Simulation summary

PBE gives substitutional selenium on the sulfur site (next to 1 Cd and 3 Hg) in ordered Cd0.5Hg0.5S [P3m1] (1/18 substitution) a substitution energy of -0.06 eV. PBE+D3(BJ) predicts that substitutional sulfur on the selenium site (site 2 of 3) in ordered GaTe0.25Se0.75 [P3m1] (1/12 substitution) (remark: doubtful) has a substitution energy of -0.22 eV. PET-MAD-S 1.6 (machine-learned potential) predicts that substitutional arsenic on the indium site (site 2 of 2) in In2GaAlN4 [I-4] (1/8 substitution) has a substitution energy of 2.26 eV. PET-OMAD-S (machine-learned potential) gives substitutional molybdenum on the niobium site (next to 6 S) in NbSSe [P-6m2] (1/8 substitution) (remark: doubtful: it includes the strain energy of another functional's geometry) a substitution energy of 0.52 eV. PBE gives In substituting for Sn (site 1 of 2) in LiSbSn2O6 [R3] (1 in 6) a substitution energy of 0.16 eV. PBEsol predicts that substitutional aluminum on the boron site in a sheet of BAs (boron arsenide) (1/16 substitution) (remark: doubtful: it includes the strain energy of another functional's geometry) has a substitution energy of 0.19 eV. r2SCAN gives substitutional selenium on the sulfur site in SrSO3 (strontium sulfite) [P2_1/m] (1/6 substitution) (remark: doubtful: it includes the strain energy of another functional's geometry) a substitution energy of 1.61 eV. rev-vdW-DF2 predicts that substitutional arsenic on the selenium site in ZrTiS3Se [P3m1] (1/4 substitution) has a substitution energy of 1.81 eV.